Computed values

According to transition-state theory on r²SCAN+rVV10, tetrakis(ethylmethylamido)hafnium adsorbed on a full inhibitor layer of (dimethylamino)trimethylsilane (bound by SiMe3(NMe2) + H* → SiC3H9* + C2H7N; 2.8 per nm²) on amorphous SiO2 with 4.1 OH/nm² (1.45 nm² cell) (remark: not checked against measurements; one patch of a glass that a learned potential made; the slab has a lower form; with estimated vibrations) has a log10 of the rate constant of molecular desorption in s⁻¹ (150 °C) of 12.9.